Calculated properties

* cubic Dy4Rh5Bi4 (space group P-43m): r2SCAN (remark: 4f levels left out) calculated band gap 0.0 eV